[PET-OMat-S (machine-learned potential)] Zr2GaBi3 (P-4m2): frequency of the lowest Γ-point optical mode (negative values denote imaginary frequencies) = 59.50 cm^-1
[DFT (r2SCAN)] Ba3NiO4 (R-3c), +2.4% uniaxial strain along [11-20]: frequency of the lowest Γ-point optical mode (negative values denote imaginary frequencies) = -458.7 cm^-1
[GAM] V2Sn (I4/mmm, no. 139), +2% (100) biaxial strain, out-of-plane dimension fixed: frequency of the lowest Γ-point optical mode (negative values denote imaginary frequencies) = 183.9 cm^-1
[DFT (PBEsol)] TaW4Ru (P-3m1, no. 164): frequency of the lowest Γ-point optical mode (negative values denote imaginary frequencies) = 109.5 cm^-1, basal-plane ρ_e-ph at 300 K = 44.14 μΩ cm, phonon-limited resistivity along the c axis at 300 K = 30.81 μΩ cm, λ_ep = 1.031, electron mean free path λ (300 K) = 4.258 nm
[DFT (PBEsol)] LaPt2Sn (R-3m, no. 166): frequency of the lowest Γ-point optical mode (negative values denote imaginary frequencies) = 70.20 cm^-1, basal-plane ρ_e-ph at 300 K = 15.96 μΩ cm, phonon-limited resistivity along the c axis at 300 K = 45.94 μΩ cm, λ_ep = 0.588, electron mean free path λ (300 K) = 6.530 nm
[hybrid DFT (HSE06)] BaSrCdCl6 (Imm2, no. 44): frequency of the lowest Γ-point optical mode (negative values denote imaginary frequencies) = -64.90 cm^-1
[DFT (PBEsol)] YVO4 (Cmcm, no. 63): frequency of the lowest Γ-point optical mode (negative values denote imaginary frequencies) = 69.52 cm^-1
[rVV10] Sn3S4Se2 (C2/m, no. 12), under uniaxial strain of -4.5% in the [010] direction: frequency of the lowest Γ-point optical mode (negative values denote imaginary frequencies) = 43.93 cm^-1
[SevenNet-0 (machine-learned potential)] Cu2MnSiSe4 (I-42m), +1.6% biaxial strain in the (001) plane, other dimensions held: frequency of the lowest Γ-point optical mode (negative values denote imaginary frequencies) = 53.91 cm^-1
[DFT (r2SCAN)] MgSnZn2Te4 (I-4): frequency of the lowest Γ-point optical mode (negative values denote imaginary frequencies) = 34.52 cm^-1
[DFT (r2SCAN)] antiperovskite Ca3SnO (Pm-3m, no. 221) (remark: doubtful): frequency of the lowest Γ-point optical mode (negative values denote imaginary frequencies) = 102.6 cm^-1
[MACE-MPA-0 (machine-learned potential)] AuMn2Zn (I-4m2, no. 119) (remark: not the ground state): frequency of the lowest Γ-point optical mode (negative values denote imaginary frequencies) = 100.9 cm^-1